Simulation summary

| Formula | Case | Theory | Magnitude of the dipole moment [D] |
|---|---|---|---|
| gaseous Ti(NHMe)4 | name: tetrakis(methylamido)titanium | ωB97M-V without VV10//ωB97X-D3(BJ) | 0.40 |